Computed values

Rb2InBiCl6 [R3]; PBEsol; calculated band gap E<sub>g</sub>: 1.79 eV
ZrFeNiSi2 [I-4m2], (100) surface, 5.6 Å film; r2SCAN; calculated band gap E<sub>g</sub>: 0.00 eV
BiAgSb<sub>2</sub>Te<sub>4</sub> [I4/mmm]; r2SCAN; calculated band gap E<sub>g</sub>: 0.00 eV
RbZnP [P63/mmc], (11-20) surface, 6.1 Å film; optPBE-vdW; calculated band gap E<sub>g</sub>: 0.94 eV